First-principles data

* ZB gallium arsenide, Au substituting for Ga, charge +1, spin 3/2, about C3v symmetry, nucleus: As with 4 Ga at 2.45 to 2.46 Å, 6.17 Å from the atom with the most spin, mean of 3 alike: DD-PBE0 on HSE06 geometries (remark: the ground state is unsure) ⁷⁵As nuclear quadrupole coupling constant 8.64 MHz, integrated spin magnetization in the atom's Voronoi volume 0.038 electrons
* rutile GeO2 (P42/mnm), As on Ge's site next to F on O's site, charge +1, spin 1/2, about Cs symmetry, nucleus: As with 5 O at 1.78 to 1.94 Å, part of the defect and with the most spin: DFT-HSE06 (remark: this charge is never the stable one) ⁷⁵As nuclear quadrupole coupling constant -62.4 MHz, η_EFG 0.33, integrated spin magnetization in the atom's Voronoi volume 0.340 electrons, site-projected net spin of s character (PAW sphere) 0.278 electrons, p-projected spin magnetization within the atom's PAW sphere 0.055 electrons, integrated d spin density inside the atomic PAW sphere 0.002 electrons